Q: What does PBEsol on r²SCAN+rVV10 geometries give for an isolated slab with 3 metal-atom layers built from bulk P42/nmc Hf0.5Zr0.5O2 in the (101) orientation (indexed on a 3.6 × 3.6 × 5.2 Å cell, Hf and Zr in alternate planes, in-plane lattice relaxed, with areas as cut, bare) (remark: not checked against measurements)?
A: The specific surface energy (mean of both faces) is 0.92 J m-2.

Q: What does r²SCAN+rVV10 give for an isolated slab with 8 metal-atom layers built from bulk P42/nmc HfO2 in the (112) orientation (indexed with a = 3.6 Å, b = 3.6 Å, c = 5.2 Å, 1 × (O → NH) per 36 Å² on each surface) (remark: not checked against measurements; it may have no barrier to the lower form; only metastable)?
A: The specific surface energy (mean of both faces, relative to the crystal and free NH3 and H2O at 0 K) is 2.41 J m-2, the relative energy ΔE with the bulk m-phase (P21/c) and isolated NH3 and H2O at 0 K as reference states is 812.4 meV per cation and the energy relative to the most stable structure found for this film is 39 meV per cation.